Calculated properties

titanium diboride (P6/mmm), Mn_i
functional: r2SCAN meta-GGA
Bader charge of Mn: -0.01 e
magnetic moment of Mn: 0.71 μB
relaxation volume: 16.4 Å³
shortest Mn-Ti distance: 1.79 Å
shortest Mn-B distance: 1.94 Å